Simulation summary

Task: estimate the DFT-r2SCAN result for the 13 non-hydroxyl O atoms (those within 4 Å of the defect) at interstitial H (charge +1; as a hydroxyl; nearest metals Ga at 2.3 Å, Ga at 2.6 Å, In at 2.8 Å, In at 3.1 Å and In at 3.1 Å) in amorphous InGaZnO4 (cooled at 3 K/ps) (remark: not checked against measurements; a learned potential made the glass; without the cell's charged background, about 0.2 eV higher per unit of positive charge).
Answer: average initial-state O 1s core-level binding energy shift relative to the same atoms in the defect-free structure 0.12 eV